Simulation summary

- gas-phase oxidative addition RhCp + HF → RhHCpF: PBE0-D3(BJ)//ωB97X-D3(BJ) (remark: the same calculation in ωB97M-V missed its lab check on activation energies) ΔH‡(298 K) relative to separated reactants on the triplet surface 36.3 kJ/mol
- monoclinic ZrO2 in P21/c, Al on Zr's site next to Al on Zr's site, charge -1, spin 1/2, about C1 symmetry, nucleus: Zr with 7 O at 2.09 to 2.25 Å, 3.42 Å from the atom with the most spin: HSE06 hybrid DFT (remark: this charge is never the stable one; the isotropic part lacks core polarization) b(⁹¹Zr) (axial hf coupling, A∥ = a + 2b) -0.11 MHz
- Co diffusion along the Σ5 (210)[001] symmetric tilt grain boundary in fcc Cu: RPBE (remark: the same calculation in r2SCAN missed its lab check) ΔE for moving the solute from its most stable bulk Cu site to the segregation site (negative = downhill) 0.00 eV
- β-ZrF4(100) plus one ZrF4 formula unit, reaction Zr(CF3COO)* + 3 F* → ZrF3(CF3COO)(g) at the added Zr atom (originally bonded to 6 F), lateral cell area of 1.54 nm²: ωB97M-V//r2SCAN+rVV10 (remark: not checked against measurements) energy required for desorption of the etch product 2.76 eV
- Si3N4 with an overlayer of SiO2, N atom (bonded to 3 Si at 1.72 to 1.79 Å; 3.2 Å from the defect's centre; 0.9 Å into the amorphous SiO2 from the interface) at an N vacancy with added Cl (charge +2; 1.9 Å into the amorphous SiO2 from the interface) in a stack: r2SCAN ΔSCF on HSE06 geometries (remark: atoms' shifts narrowly missed their lab check; one small model of the interface; atoms move off their sites) N 1s core-level shift relative to the same atom in the defect-free structure 1.83 eV
- Si–N bond-breaking reaction between H3PO4 and Si(NH2)2(OH)-NHSiH3 (silicon nitride in the cluster approximation) under aqueous conditions, no explicit water beyond the model, etchant concentration 1 mol·L⁻¹, associative mechanism: LC-ωPBE-D3(BJ)/SMD//B3LYP-D4 (remark: this method missed its lab check; the vibrations don't confirm a saddle) ΔG(separated reactants → TS2) at 25 °C (H transfer) -44.6 kJ/mol
- bare TiSi2 (001) substrate (C54 phase), C atom (bonded to 3 H and C; one of 6 alike) of intact adsorbed Ti(OiPr)4, adsorption density 0.64 nm⁻²: r2SCAN on r2SCAN+rVV10 geometries (remark: the thin slab distorts; the surface is metastable, as it has a lower form; the hole is probably overscreened in this small cell; a charge-transfer final state, so the main line may lie higher) Bader atomic charge q(C) in the core-hole final state, hole charge counted -1.09 e, ΔN_Bader of the adsorbate (core-hole state minus ground state, overestimates charge transfer) 0.49
- amorphous oxide with a metal composition of In:Ga:Zn = 1:1:2, O atom (bonded to 1 In, 1 Ga and 2 Zn; 2.63 Å from the defect) at an O vacancy holding one H (charge -1; as H on metal; the missing O was bonded to 1 Ga and 2 Zn; nearest metals Zn at 1.6 Å, Ga at 1.7 Å, Zn at 2.1 Å, Zn at 3.2 Å and Ga at 3.3 Å): LAK on r2SCAN geometries (remark: such values missed their lab check; a learned potential made the glass; it may ionize in a larger cell; metals trap two of the electrons, and in HSE06 such forms are almost never as stable as charge +1) ¹⁷O QCC (C_Q) -2.41 MHz
- thermal atomic layer deposition of PtSi from sequential Pt(CH3)2(CO)2 and SiH3Cl pulses on the silicon-terminated PtSi(011) surface (lattice parameters b < a < c), doses: 10 Pa for 2 s then 100 Pa for 10 s, with 5 s purges: a mean-field microkinetic model on r2SCAN+rVV10//rev-vdW-DF2 (worse than guessing on published processes) (remark: this model missed its lab check; growth from the precursor alone may be false; the model has no sink for the precursor's carbon, so any that stays limits growth; some by-products' volatility is assumed; saturation is unsure, as dense layers rebuild the surface; no growth of PtSi; that may be false, as this functional puts deposition too far uphill) net areal density of Pt atoms added per cycle at 100 °C 0.00 atoms/nm², net areal density of Si atoms added per cycle at 100 °C 0.00 atoms/nm²
- pristine wurtzite ZnO(10-10), surface Zn atom (bonded to 3 O, and to Br of the adsorbate; level with the adsorbate-free surface's top heavy atom; Zn-O 1.89 to 1.99 Å, Zn-adsorbate Br 2.59 Å) beside reacted HBr (split into Br (on Zn) and H (on O)), adsorption density 0.75 nm⁻²: PBEsol ΔSCF on r2SCAN+rVV10 geometries (remark: its lab check passed, but had no case like this; other products may be lower) Zn 2p3/2 BE shift from the substrate signal 0.32 eV
- the reaction MoBr4* → MoBr3* + Br* on Si-terminated tetragonal MoSi2(112) precovered with 7.3 H per nm², 1.24 nm² cell: rev-vdW-DF2 (remark: this method missed its lab check on clean surfaces' barriers; the surface itself rearranges; the layer rearranges into a higher form than its reference, and a lower one may exist) activation barrier relative to the adsorbed reactant 0.05 eV, TS energy vs. gas-phase reactant -1.82 eV, change in transition-state energy from the clean surface, with both energies relative to the gas 1.11 eV
- m-HfO2, Be_Hf defect, charge -1, spin 1/2, about C1 symmetry, nucleus: Hf with 7 O at 2.03 to 2.24 Å, 2.24 Å from the atom with the most spin: r2SCAN on HSE06 geometries (remark: this charge is never the stable one; the isotropic part lacks core polarization) A_iso(¹⁷⁷Hf) -10.9 MHz, axial part (A∥ − A_iso)/2 of the ¹⁷⁷Hf hyperfine tensor -0.67 MHz
- a-In-Ga-O (cation ratio In:Ga = 2:1), O atom (bonded to 1 In and 2 Ga; 3.35 Å from the defect) at an O vacancy (charge 0; the missing O was bonded to 2 In and 1 Ga; nearest metals Ga at 1.7 Å, In at 1.9 Å, In at 2.4 Å, In at 3.0 Å and Ga at 3.1 Å): LAK on r2SCAN geometries (remark: such values missed their lab check; a learned potential made the glass) ¹⁷O QCC (C_Q) 4.67 MHz
- amorphous In-Ga oxide (In:Ga = 1:2), Ga atom (bonded to 4 O; 3.16 Å from the defect) at interstitial H (charge -1; as H on metal; nearest metals In at 1.9 Å, In at 2.0 Å, Ga at 3.2 Å, Ga at 3.2 Å and In at 3.5 Å): r2SCAN meta-GGA (remark: not checked against measurements; a learned potential made the glass; usually not the lowest form at this charge; includes a lasting rearrangement of the glass; without the cell's charged background, about 0.2 eV higher per unit of positive charge; with the core hole its sign may differ) initial-state Ga 1s core-level binding energy shift relative to the Ga average in the defect-free film 0.01 eV, Ga 1s binding energy shift in the initial-state approximation, relative to the same atom without the defect 0.17 eV
- atomic hydrogen adsorbed on ZrAl3(110) (D0_23 structure, Al termination), simulation cell of 1.47 nm² in the surface plane: rev-vdW-DF2 (remark: not checked against measurements; lies above a mixture of thinner and denser layers in rev-vdW-DF2) adsorbate formation energy averaged over the layer, 10.2 nm⁻², with the chemical potential set by H2(g) -0.13 eV, adsorbate formation energy averaged over the layer, 14.3 nm⁻², with the chemical potential set by H2(g) -0.08 eV, adsorbate formation energy averaged over the layer, 16.3 nm⁻², with the chemical potential set by H2(g) -0.07 eV
- N-decorated O vacancy near the interface of amorphous HfO2 on amorphous InGaZn4O7, 0.2 angstroms inside the HfO2 (amorphous) from interface 1: HISS (remark: one site in one model; the passivant doesn't stay bonded at the defect; a nearby site is lower; a lower state of another sort isn't counted; includes a wider rearrangement of the stack; the same calculation in HSE06 missed its lab check) (+5/+4) charge transition level above the VBM of amorphous InGaZn4O7 2.14 eV, (+5/+2) charge transition level above the VBM of amorphous InGaZn4O7 2.37 eV